With r2SCAN, we obtain for a Hf-on-Ti substitution (Hf_Ti) (11-fold site) in Ti2As in P31m, No. 157 (1 of 18 replaced) a N(E) within ~0.4 eV of EF of 0.929 states/eV per atom.
Calculations on cubic Rb3Bi with HSE06 yield an a-axis length of 9.045 angstrom, a theoretical density of 4.178 g/cm³, an average nearest-neighbor distance ⟨dNN⟩ of 3.916 angstrom and a closest atom–atom distance of 3.916 angstrom. Measurements on it find a = 8.98 Å (BiF3 type, high-temperature phase, above 503 K) and a density of 4.27 g/cm³ (cubic, X-ray density).
Calculations on a neutral Ni-on-Al antisite defect (Ni_Al) in a sheet of Ni5AlSe2 (32-atom supercell, referenced to the pure elements) with PBEsol (remark: doubtful) yield an energy of formation of 2.8 eV.
With HSE06, we obtain for a Ga-on-Au substitution (Ga_Au) in Zr2AuAl2 in C2/m, No. 12 (1 of 6 replaced) a N(E) within ~0.4 eV of EF of 0.415 states/eV per atom.
Calculations on a 2D sheet of ordered Cd0.5Hg0.5Te in P21/c, No. 14 (thickness 1 layer) with LDA yield an electron effective mass m* of 0.13 m_e.
Calculations on a neutral Te vacancy (V_Te) (site 3 of 3) in ordered PbSe0.375Te0.625 in Pmm2, No. 25 (32-site supercell) with HSE06 yield a calculated max. energy gap near EF of 0.421 eV and a calculated HOMO-LUMO gap of 0.421 eV.
With sX-LDA, we obtain for the (010) surface of GaAl2B2N5 in Imm2, No. 44 (film thickness 7.1 Å) a calculated energy gap of 2.4 eV.
With LDA, we obtain for the (110) surface of Mo2RuCu in P4mm, No. 99 (film thickness 6.7 Å) (remark: doubtful: it includes the strain energy of another functional's geometry) a surface energy σ of 2.5 J m⁻².
Calculations on Ir2CuO6 in P42/mnm, No. 136 with SevenNet-l3i5 (machine-learned potential) (remark: without LO-TO splitting) yield a highest optical phonon frequency at Γ of 717 cm-1.
Calculations on a Mn-on-Ga substitution (Mn_Ga) (site 1 of 2) in hexagonal Ga2S3 (1 of 12 replaced) with TASK yield a cell spin magnetic moment of 3.984 μ_B and a highest spin magnetic moment among all atomic sites of 4.461 μ_B.
With HISS, we obtain for Nb8Ni3Pt in I4mm a volume per atom of 16 Å³/atom.
With r2SCAN, we obtain for MgNi5AsP in C2/c, No. 15 a theoretical density of 6.962 g/cm³, an average nearest-neighbor distance ⟨dNN⟩ of 2.271 angstrom, an a-axis length of 7.402 angstrom, a b-axis lattice constant of 8.904 angstrom, a lattice constant c of 6.984 angstrom and a cell angle beta (conventional cell) of 118.6 °.